Simulation summary

Fe2CoNi4W in P4/mmm, 1 + 1 superlattice by TPSS -> magnetic moment 0.8 μB per atom
Nb2Fe in I4/mmm by LDA -> magnetic moment 0.2 μB per atom
WCo5 in Cmmm by LDA -> magnetic moment 0.4 μB per atom
ordered Fe3Al0.5Ga0.5 in P4/mmm, 1 + 1 superlattice by PBEsol -> magnetic moment 1.5 μB per atom
Cr2P in Fm-3m by PBEsol+SOC -> magnetic moment 1.1 μB per atom
ordered TiFe2Al0.5Ga0.5 in P4/mmm, 1 + 1 superlattice by PBEsol -> magnetic moment 0.1 μB per atom
Eu4As2O in I4/mmm by PBEsol -> magnetic moment 4.0 μB per atom
PuIr3B2 in P6/mmm by LDA -> magnetic moment 0.9 μB per atom
MnCu5 in Amm2 by LDA (remark: not the ground state) -> magnetic moment 0.6 μB per atom
VSe2 in R3m by optB88-vdW -> magnetic moment 0.2 μB per atom
Ru2Mn2ScLuSi2Ge2 in C222, 1 + 1 superlattice by vdW-DF2 -> magnetic moment 0.6 μB per atom
MoWCoNi in P4/mmm, 2 + 2 superlattice by r2SCAN -> magnetic moment 0.3 μB per atom